Calculated properties

PBE run on B2 FeCo finished: crystallographic density D_x = 8.275 g/cm³, ⟨d_NN⟩ = 2.464 angstrom, unit-cell parameter a = 2.845 angstrom, d_min(Co–any atom) = 2.464 angstrom [experiment: density 8.23 g/cm³ (wairauite, calculated from X-ray cell), a = 2.85 Å (B2, 298 K)]
HSE06@PBE run on beta-Si3N4 finished: calculated bandgap = 5.79 eV [experiment: Si3N4 (amorphous): band gap 5.0 eV (298 K)]
WC run on PdCuSnBi (space group P3m1), on the lattice of AuCuSnBi (remark: doubtful) finished: mean Fermi speed = 8.673 10⁵ m/s
r2SCAN run on SiGe (space group R-3m, No. 166) finished: cell volume per atom = 21.3 Å3/atom